Computed values

compound  system  method  remark  IR intensity per cell with the field normal to the surface [km/mol]
amorphous SiO2 with a surface OH density of 4.1 nm⁻²  band of the antisymmetric C-H stretch of CH3 bonded to C (4 modes per cell) at the reacting site after the step O-H* + SiMe3(NEt2) → O-SiMe2(NEt2)* + CH4, 1.5 nm² cell  PBEsol  not checked against measurements; one small patch, and a learned potential made the glass; the product may have lower forms  8.1